Compound  Symmetry  Case  Functional  Remark  CBM effective mass [m_0]
Mg2Ge2PSb3  C2  -  PBEsol  -  0.07
ordered In₀.₇₅Ga₀.₂₅Se₀.₂₅S₀.₇₅  Pm  -  WC  -  0.47
KTlAgTaSe4  I222  -  HSE06  -  0.76
ordered Ba₀.₅Sr₀.₅Cl₂  P4/nmm  superlattice period 2 + 2  LDA+SOC  -  0.40
Ga₂Al₄P₃As₃  P3m1  -  LDA  -  0.29
Mg₂Sc₃AlO₈  R-3m  -  r²SCAN+D3(BJ)  -  1.06
Ca₂Y₂AgAuSe₂Te₄  Amm2  -  vdW-DF3-opt1  doubtful  0.33
ordered Cd₀.₂₅Hg₀.₂₅Zn₀.₅Se₀.₇₅Te₀.₂₅  P1  -  LDA  doubtful: the gap is so narrow that the bands may be inverted  0.03